Calculations on SrLaNiO4 in Cmcm with r2SCAN+U yield a square root of the per-axis mean-square displacement (MSD) of Sr at 0 K of 0.037 angstrom, a square root of the per-axis mean-square displacement (MSD) of La at 0 K of 0.033 angstrom, a square root of the per-axis mean-square displacement (MSD) of Ni at 0 K of 0.034 angstrom and a square root of the per-axis mean-square displacement (MSD) of O at 0 K of 0.062 angstrom. With DFT-r2SCAN, we obtain for BaGa2O3S in #44 a Fröhlich coupling constant α for electrons of 2.13, an electron-polaron binding energy Eb of 85 meV, an electron effective mass including polaronic renormalisation of 0.54 m_e and an effective longitudinal optical phonon frequency of 39 meV. Calculations on Cs2KCoF6 in #71 with r2SCAN+U and HSE06 yield a maximum polar LO phonon wavenumber of 531 cm^-1. With DFT-r2SCAN, we obtain for CuIrSiS4 in #74 a square root of the per-axis mean-square displacement (MSD) of Cu at 298 K of 0.093 angstrom, a square root of the per-axis mean-square displacement (MSD) of Ir at 298 K of 0.054 angstrom, a square root of the per-axis mean-square displacement (MSD) of Si at 298 K of 0.070 angstrom and a square root of the per-axis mean-square displacement (MSD) of S at 298 K of 0.065 angstrom. Calculations on Ba2Ga7Sn in #115 with DFT-r2SCAN yield a square root of the mean-square Fermi velocity of 1.00 ×10⁶ m/s, a logarithmic moment ωln of the Eliashberg function of 12 meV, a coupling-weighted RMS phonon energy of 14 meV, an electron-phonon coupling constant λ times mean square phonon energy of 78 meV², an energy below which phonons contribute 50% of the EPC constant λ of 12 meV and a high-energy cut-off of the phonon spectrum of 25 meV. Calculations on YBiSe3 in #160 (temp. 600 K) with r2SCAN+rVV10 yield a κL along a of 1.9 W/(m·K), a b-axis lattice thermal conductivity of 1.9 W/(m·K) and a lattice part of the thermal conductivity along c of 0.64 W/(m·K). With r2SCAN+rVV10, we obtain for Ba2Mg2As2O in #194 (temp. 300 K) a κL along a of 4.3 W/(m·K), a b-axis lattice thermal conductivity of 4.3 W/(m·K) and a lattice part of the thermal conductivity along c of 3.2 W/(m·K). Calculations on AgZnTe2 in I-42d (at 300 K) with r2SCAN+rVV10 yield a frequency at 50% cumulative lattice thermal conductivity for 100 nm grains of 29 cm^-1 and a frequency at 90% cumulative lattice thermal conductivity for 100 nm grains of 86 cm^-1. Calculations on electron carriers in Ba2TbNbO6 in #87 with DFT-HSE06 yield a Seebeck coefficient S at T = 600 K and doping concentration 1e+18 cm⁻³ of -724 uV/K, a Seebeck coefficient S at T = 600 K and doping concentration 1e+19 cm⁻³ of -526 uV/K, a Seebeck coefficient S at T = 600 K and doping concentration 1e+20 cm⁻³ of -328 uV/K and a Seebeck coefficient S at T = 600 K and doping concentration 1e+21 cm⁻³ of -139 uV/K. With DFT-HSE06, we obtain for Se 3d5/2 core electrons in ordered W0.875Mo0.125Se2 in #187 a core-level-to-VBM binding energy difference of 53.46 eV. With r2SCAN and r2SCAN+rVV10, we obtain for Hg2As3Br in #15 a maximum polar LO phonon wavenumber of 255 cm^-1. Calculations on AgSeS2O8 in #12 with r2SCAN+rVV10 (remark: has imaginary modes; without LO-TO splitting) yield a top zone-centre optical mode of 1326 cm^-1.